Hf2TiSiO8 (space group I-4m2) by PET-OMAD-S (machine-learned potential) => vt (polycrystal) 3.384 km/s, Debye temperature ΘD from the average sound velocity 503.3 K
titanium iron oxide (TiFeO3) (space group Amm2, #38) by optB88-vdW (remark: doubtful: it includes the strain energy of another functional's geometry) => formation energy per atom -2.22 eV/atom; vs measured: TiFeO3 (ilmenite, R-3): formation enthalpy -1232 kJ/mol (298 K)
Pd6AgAu3Sb2 (space group Cm) by r2SCAN (remark: doubtful: it relaxed to a cell whose proportions differ from the given one's by over 8%) => electronic density of states near the Fermi level (within about 0.4 eV) 0.399 states/eV per atom, arithmetic mean of the Voigt and Reuss shear moduli 24.63 GPa, aggregate Young's modulus Y (VRH) 69.77 GPa, Poisson's ratio νH in the Hill approximation 0.416, longitudinal acoustic velocity (polycrystalline average) 3.639 km/s, vt (polycrystal) 1.379 km/s
intermetallic NbCu (space group P4/mmm, #123) by PET-MAD-S 1.6 (machine-learned potential) (remark: without LO-TO splitting) => highest-frequency Γ mode without LO–TO splitting 234 cm^-1
beta-MoB (space group Cmcm), +3.6% biaxial strain in the (100) plane, other dimensions held by HSEsol => calculated bandgap energy 0.00 eV; vs measured: unstrained MoB (β, Cmcm): band gap 0 eV (metallic, no gap)
Sr2SI2 (space group R-3m, #166) by vdW-DF-cx => wavenumber of the lowest-lying optical phonon at the Brillouin zone centre (negative if imaginary) 47.77 cm^-1
sodium aluminum sulfide (NaAlS2) (space group C2, #5) by PBEsol => wavenumber of the lowest-lying optical phonon at the Brillouin zone centre (negative if imaginary) 66.78 cm^-1, one-third of the trace of the high-frequency dielectric tensor 2.688, direction-averaged n(0) 1.639
Ti4Bi2Sb5As (space group Amm2), -2.4% biaxial strain in the (010) plane by HSEsol => electronic density of states near the Fermi level (within about 0.4 eV) 0.257 states/eV per atom, strain energy per atom 17.04 meV per atom, mean in-plane normal stress in the tension-positive convention -5.743 GPa
intermetallic TiMo3 (space group P4/mmm, #123) by RPA@r²SCAN => formation energy per atom -0.08 eV/atom
NbSbP2O10 (space group P4mm, #99) by PBEsol => total (electronic + ionic) dielectric constant 12.2
W3MoSe2Te6 (space group P3m1, #156), uniaxial [1-100] strain of +2.4% by r²SCANh => calculated bandgap energy 0.52 eV
Fr2Li2Hg2TeSe3 (space group C2) by vdW-DF-cx => direction-averaged hole mass mh (harmonic mean) 0.392 mₑ
Cd4Zn4S7Se (space group P3m1, #156) by PET-OMat-S+D3(BJ) (machine-learned potential) => arithmetic mean of the Voigt and Reuss shear moduli 20.47 GPa, aggregate Young's modulus Y (VRH) 55.45 GPa, elastic constant C11 90.26 GPa, elastic constant C12 48.94 GPa, elastic constant C13 43.94 GPa, elastic constant C33 119.0 GPa
intermetallic CaYCuAg (space group F-43m, #216) by HSE06 => volume per atom 23.4 Å³/atom
ZrAl3-type Pd3In (space group I4/mmm), -1% uniaxial strain along [001] by r²SCAN+SOC => calculated bandgap energy 0.00 eV
chromium hafnium tungsten nitride (CrHfWN3) (space group P3m1, #156), cell parameters taken from CrTiWN3 by PET-OMat-S (machine-learned potential) (remark: without LO-TO splitting) => highest-frequency Γ mode without LO–TO splitting 678 cm^-1
lithium magnesium zinc arsenide (Li4Mg3ZnAs4) (space group P-43m, #215) by SCAN => electron band mass 0.32 mₑ
HfPtCu2 (space group P4/mmm) by HSE06 => calculated bandgap energy 0.00 eV
Pd by vdW-DF3-opt1 => electronic density of states near the Fermi level (within about 0.2 eV) 2.255 states/eV per atom, avg. Fermi velocity vF 2.877 10⁵ m/s
Lu2BiSbO6 (space group R3, #146) by rVV10 => formation energy per atom -2.54 eV/atom
InGa5P5Sb (space group P3m1, #156), (0001) in-plane biaxial strain of -1.2% by r2SCAN => wavenumber of the lowest-lying optical phonon at the Brillouin zone centre (negative if imaginary) 36.87 cm^-1
Ga2Al3P3Sb2 (space group R3m, #160) by vdW-DF-cx (remark: doubtful: it includes the strain energy of another functional's geometry) => formation energy per atom -0.29 eV/atom
intermetallic La2Cu2Sn (space group Immm, #71) by PBEsol => B0 73 GPa
intermetallic Pd3Cu2In (space group P-6m2, #187) by PBEsol => wavenumber of the lowest-lying optical phonon at the Brillouin zone centre (negative if imaginary) 47.72 cm^-1